DFT results

r2SCAN+rVV10 gives Sb on Te's site in zinc-blende CdTe (F-43m) a Sb–Cd nearest-neighbour bond length for charge 0 of 2.73 Å and a Sb dopant offset from the lattice site at q = 0 of 0.03 Å.